Computed values

| formula | case | method | remark | domain-wall motion barrier without the defect, for the same wall area [eV] |
|---|---|---|---|---|
| Si substituting for Zr at the 180° domain wall on (100) in ferroelectric orthorhombic (Pca2_1) ZrO2 | with the tetragonal pattern reversed and the polar layers in register, charge 0, defect at (0, 0, 0) of the non-polar parent's cell, one defect per 51 Å² of wall, wall moving with oxygen crossing the cation plane | PBEsol on r2SCAN+rVV10 geometries | not checked against measurements | 0.086 |
| Al in place of Hf paired with a vacancy of O at the 180° domain wall on (010) in polar orthorhombic (Pca21) HfO2 | with the tetragonal pattern reversed and the polar layers in register, which is locally Pbca, charge +1, defect at (0, 0, 0) and (-0.25, -0.25, 0.25) of the non-polar parent's cell, 3-fold O site, one defect per 53 Å² of wall, wall moving with oxygen crossing the cation plane | HSE06 on r2SCAN+rVV10 geometries | not checked against measurements | 0.930 |
| W substituting for Hf at the 180° domain wall on (010) in ferroelectric orthorhombic (Pca2_1) HfO2 | with the tetragonal pattern reversed and the polar layers in register, which is locally Pbca, charge +2, defect at (0, 0, 0) of the non-polar parent's cell, one defect per 53 Å² of wall, wall moving with oxygen crossing the cation plane | r2SCAN+rVV10 | not checked against measurements | 0.826 |
| Zr substituting for Ga at the 180° domain wall on (10-10) in wurtzite GaN | the zigzag inversion boundary IDB*, charge +1, one defect per 99 Å² of wall, wall moving held flat | r2SCAN+rVV10 | not checked against measurements | 3.439 |
| Mg_Al–V_N complex at the 180° (10-10) domain wall in wurtzite AlN | the zigzag inversion boundary IDB*, charge +2, defect at (0.333, 0.667, 0) and (-0.333, 0.333, 0) of the non-polar parent's cell, one defect per 93 Å² of wall, wall moving held flat | LDA on r2SCAN+rVV10 geometries | not checked against measurements | 2.976 |
| Sc substituting for Zr at the 180° domain wall on (010) in ferroelectric orthorhombic (Pca2_1) ZrO2 | with the tetragonal pattern kept and the polar layers in register, charge -1, defect at (0, 0, 0) of the non-polar parent's cell, one defect per 54 Å² of wall, wall moving with oxygen staying in its cation tetrahedron | r2SCAN on r2SCAN+rVV10 geometries | not checked against measurements | 0.056 |
| a vacancy of N at the 180° domain wall on (21-30) in wurtzite AlN | an IDB* with a kink every 2½ cells, whose step moves those kinks, charge +3, one defect per 82 Å² of wall | r2SCAN+rVV10 | not checked against measurements | 1.025 |
| polar orthorhombic Pca2₁ Hf0.5Zr0.5O2 with La on an Hf site paired with a vacant O site at the 180° domain wall on (010) | with the tetragonal pattern reversed and the polar layers in register, which is locally Pbca, cations ordered in planes that alternate along c, charge +1, defect at (0, 0, 0) and (0.25, -0.25, 0.25) of the non-polar parent's cell, 3-fold O site, one defect per 53 Å² of wall, wall moving with oxygen crossing the cation plane | PBEsol on r2SCAN+rVV10 geometries | not checked against measurements | 0.729 |
| Sc in place of Al paired with a vacancy of N at the 180° domain wall on (11-20) in wurtzite AlN | the armchair inversion boundary, charge +1, defect at (0.333, 0.667, 0) and (-0.333, 0.333, 0) of the non-polar parent's cell, one defect per 107 Å² of wall, wall moving held flat | PBEsol on r2SCAN+rVV10 geometries | not checked against measurements | 1.873 |
| Na replacing Ba at the 180° (100) DW in tetragonal-phase BaTiO3 | with a and b clamped to SrTiO3, charge -1, defect at (0, 0, 0) of the non-polar parent's cell, one defect per 65 Å² of wall, wall moving held flat | r2SCAN+rVV10 | not checked against measurements | 0.296 |
| Si-on-Hf substitutional defect at a head-to-tail 90° domain wall parallel to (011) in polar o-phase (Pca21) HfO2 | a twin that exchanges b and c, by the operation (a,c,b), charge 0, defect at (0, 0, 0) of the non-polar parent's cell, one defect per 74 Å² of wall, wall moving with oxygen staying in its cation tetrahedron | LDA on r2SCAN+rVV10 geometries | not checked against measurements | 0.088 |
| polar orthorhombic Pca2₁ ZrO2 with Y on an Zr site paired with a vacant O site at the 180° domain wall on (010) | with the tetragonal pattern kept and the polar layers in register, charge +1, defect at (0, 0, 0) and (-0.25, -0.25, 0.25) of the non-polar parent's cell, 3-fold O site, one defect per 54 Å² of wall, wall moving with oxygen staying in its cation tetrahedron | LDA on r2SCAN+rVV10 geometries | not checked against measurements | 0.174 |